{"formula": "TiN(100) (clean surface)", "case": "surface Ti atom (bonded to 5 N, and to O of the adsorbate; 0.3 Å above the adsorbate-free surface's top heavy atom) beside intact adsorbed MoOCl4, adsorbed at a surface density of 0.86 × 10¹⁴ per cm²", "xc": "PBEsol ΔSCF on r2SCAN+rVV10 geometries", "remark": "its lab check passed, but had no case like this; partly dissociated, with a bond stretched by over 18%; may be in another magnetic state; its calibration, in a metal, may not carry over", "BE(Ti 2p3/2) relative to the Fermi edge with single-line experimental calibration [eV]": 455.10}
{"formula": "H_i in a-In-La-O (In:La = 5:1)", "case": "charge +1 (hydroxyl), O–In bond lengths 2.17, 2.24 and 2.40 Å, H to next O 1.64 Å", "xc": "r²SCAN", "remark": "a learned potential made the glass; this method's wavenumbers just missed their lab check", "harmonic O–H bond-stretching wavenumber [cm^-1]": 2870, "length of the O–H bond [Å]": 1.009, "q_Bader(H) [e]": 0.62}
{"formula": "rearranged a-Si3N4 + F + NH system", "case": "one impact of a neutral 5 eV H atom, incident along the surface normal, on a trajectory passing 1.77 Å from the H atom 0.7 Å above the top and 1.30 Å from the N atom at the top, substrate at 0 K, depth measured down from the topmost host atom, negative above it", "xc": "r2SCAN molecular dynamics", "remark": "one trajectory, not a mean; a learned potential made the glass", "shortest projectile–atom distance in the 0.3 fs snapshot [Å]": 2.83, "shortest projectile–atom distance in the 2.3 fs snapshot [Å]": 2.37, "shortest projectile–atom distance in the 4.4 fs snapshot [Å]": 2.01, "shortest projectile–atom distance in the 6.4 fs snapshot [Å]": 1.63, "shortest projectile–atom distance in the 8.7 fs snapshot [Å]": 1.41, "shortest projectile–atom distance in the 11.4 fs snapshot [Å]": 1.31}
{"formula": "hafnon (HfSiO4)", "case": "vacancy-titanium pair (v_Si–Ti_Hf), charge -3, spin 1/2, about Cs symmetry, nucleus: Hf with 8 O at 1.92 to 2.36 Å, 4.5 Å from the atom with the most spin", "xc": "HSE", "remark": "the isotropic part lacks core polarization", "¹⁷⁷Hf principal hyperfine coupling constant (smallest in magnitude) [MHz]": 4.13, "hafnium-177 hyperfine interaction tensor eigenvalue with the middle absolute value [MHz]": 4.21, "largest-magnitude principal value of the ¹⁷⁷Hf hyperfine tensor [MHz]": 5.83}
{"formula": "fluorinated rutile GeO2(110), with 5.6 terminal F and 5.6 bridging F per nm²", "case": "recoil ejection of O from the surface, kick along the outward normal to the O atom, which has 3 O-Ge bonds to the surface and lies 1.85 Å below the highest atom, 1.07 nm² cell at 0 K", "xc": "PBEsol on r2SCAN geometries", "remark": "not checked against measurements", "energy required to fully detach neutral O without re-optimisation of any atomic positions [eV]": 7.82}
{"formula": "Si0.5Ge0.5(100)-(2×1):Cl (one Cl per dimer atom)", "case": "etch step (*Ge)GeCl3 + H(g) → *Ge• + GeHCl3(g) (H• breaking the last Ge-Ge back bond; once the site has reacted with 2 Cl2), at a site with one Ge that starts bonded to Cl at 2.17, Cl at 2.17, Cl at 2.19 and Ge at 2.57 Å, whose 2.57 Å bond breaks, 1.22 nm² cell", "xc": "r2SCAN+rVV10", "remark": "includes the strain of a crowded layer; its k-points omit Γ, so the gap may be too wide; one random arrangement of the alloy", "calculated pre-reaction bandgap of the thin slab with surface states [eV]": 1.58, "calculated transition-state bandgap of the thin slab with surface states [eV]": 1.44}
{"formula": "gaseous Hf(NMe2)3(OAc)", "case": "name: (acetato)tris(dimethylamido)hafnium", "xc": "r2SCAN-D4//ωB97X-D3(BJ)", "remark": "not checked against measurements", "IP_vert [eV]": 6.84, "AIE [eV]": 6.47}
{"formula": "Si(001)/Si4O5N2 system", "case": "Si dangling bond (backed by three Si, a model of the Pb1 centre) with Sb in place of the Si near the interface, at a depth of 1.1 Å in the Si from interface 2", "xc": "HSE", "remark": "one site in one model; one charge is only metastable; this method missed its lab check", "(+2/0) charge transition level above the Si VBM [eV]": -0.24, "(+1/0) charge transition level above the Si VBM [eV]": -0.63}
{"formula": "Zn2SnO4 (P4122) with 6.25% of the Sn atoms replaced by Si (7.7×10²⁰ cm⁻³)", "case": "periodic neutral impurities, r2SCAN lattice of the undoped host, spin-orbit coupling neglected", "xc": "TASK on r2SCAN geometries", "remark": "not checked against measurements", "VBM shift upon doping, with host-core alignment [eV]": 0.015, "Bloch spectral weight of the VB edge [%]": 98, "Si contribution to the valence band maximum [%]": 0.0, "doping-induced conduction band edge shift (aligned at the host cores) [eV]": 0.022, "unfolded spectral weight of the conduction band minimum [%]": 100, "fraction of the conduction band edge state on silicon [%]": 0.5}
{"formula": "(111)B-oriented GaAs with a clean 2×2 surface", "case": "reaction H2O(g) → OH* + H* (dissociative adsorption) at two atoms of one trimer (bare As and bare As), cell cross-section 1.66 nm² parallel to the surface", "xc": "RPBE//r2SCAN+rVV10", "remark": "not checked against measurements; other bonds change too", "energy change on going from the separated reactants to the product [eV]": 1.98}
{"formula": "reaction Ru(acac)2(CO)2* → Ru(CH3C(O)CC(CH3)O)(acac)(CO)2* + H* on Al-terminated RuAl(100) precovered with 1.9 acac per nm²", "case": "1.61 nm² cell, acac: acetylacetonate", "xc": "harmonic transition-state theory on rev-vdW-DF2", "remark": "this method missed its lab check on clean surfaces' barriers; an adsorbed state may be short-lived; may be too fast, as any rise to the separated fragments isn't counted", "log10 of the forward rate constant in s⁻¹ at 200 °C": 7.4, "log10 of the forward rate constant in s⁻¹ at 300 °C": 8.3, "log10 of the forward rate constant in s⁻¹ at 400 °C": 8.9}
{"formula": "rutile SnO2", "sg": "P42/mnm", "case": "N on O's site next to Zn on Sn's site, charge 0, spin 1/2, about C1 symmetry, nucleus: N with 1 O at 1.34 Å and 2 Sn at 2.16 to 2.17 Å, part of the defect and with the most spin", "xc": "r2SCAN on HSE06 geometries", "remark": "the sign means little, as η is near 1", "¹⁴N quadrupole coupling constant e²qQ/h [MHz]": 4.16}
{"formula": "amorphous indium gallium oxide with an atomic In:Ga ratio of 1:5", "case": "O atom (bonded to 3 Ga; 3.05 Å from the defect) at an O vacancy holding one H (charge +1; as H on metal; the missing O was bonded to 4 Ga; nearest metals Ga at 1.9 Å, Ga at 2.2 Å, Ga at 2.3 Å, Ga at 2.5 Å and Ga at 3.3 Å)", "xc": "LAK on r2SCAN geometries", "remark": "such values missed their lab check; a learned potential made the glass; the sign means little, as η is near 1", "electric quadrupole coupling constant C_Q of the O-17 nucleus [MHz]": -4.79}
{"formula": "NbC", "sg": "Fm-3m, #225", "case": "calcium diffusing by the vacancy mechanism, replacing niobium, with a niobium-site vacancy as its partner", "xc": "r²SCAN", "net atomic charge of Ca from Bader analysis, lowest-energy state [e]": 1.27, "magnetic moment of the calcium atom in the minimum-energy configuration [μ_B]": 0, "ground-state relaxation volume [Å³]": 2.2, "shortest Ca–C interatomic distance in the most stable configuration [Å]": 2.33}
{"formula": "fluorinated bixbyite In2O3(111), with 3.4 bridging F per nm²", "case": "recoil ejection of O from the surface, kick 25° from the outward normal at a random open azimuth to the O atom, which has 3 O-In bonds to the surface and lies 0.63 Å below the highest atom, 1.78 nm² cell at 0 K", "xc": "r²SCAN", "mean length of its O–In bonds with the surface prior to the kick [Å]": 2.13, "pre-kick Bader charge of the kicked O [e]": -1.21, "mean partial charge from Bader analysis on the indium attached to it before momentum transfer [e]": 1.93}
{"formula": "ferroelectric orthorhombic HfO2", "case": "nitrogen-aluminum pair (N_O–Al_Hf), charge +3, spin 1/2, on the O site with 3 Hf at a mean 2.10 Å, about C1 symmetry, nucleus: Al with 4 O at 1.79 to 1.89 Å, 1 N at 1.95 Å and 2 Hf at 2.89 to 2.91 Å, part of the defect, 1.95 Å from the atom with the most spin", "xc": "r2SCAN on HSE06 geometries", "remark": "the electron may be partly the host's own", "²⁷Al quadrupolar coupling constant [MHz]": 12.6, "site spin magnetisation (Voronoi-cell integration) [electrons]": 0.016}